Formula, Symmetry, Functional, Result
SrPu(PO4)2, No. 12, r2SCAN+U, mean Bader basin volume (Sr) 17.7 Å³; mean Bader basin volume (Pu) 16.4 Å³; mean Bader basin volume (P) 2.8 Å³; mean Bader basin volume (O) 16.2 Å³
Os2OF8, C2/m, r2SCAN+rVV10, mean Bader basin volume (Os) 11.0 Å³; mean Bader basin volume (O) 14.4 Å³; mean Bader basin volume (F) 14.8 Å³
Eu(OH)2·H2O, No. 11, r2SCAN, mean Bader basin volume (Eu) 18.0 Å³; mean Bader basin volume (O) 15.7 Å³; mean Bader basin volume (H) 2.4 Å³
La2Ag4GaAl3, P-4m2, r2SCAN, mean Bader basin volume (La) 23.5 Å³; mean Bader basin volume (Ag) 26.6 Å³; mean Bader basin volume (Ga) 18.9 Å³; mean Bader basin volume (Al) 13.7 Å³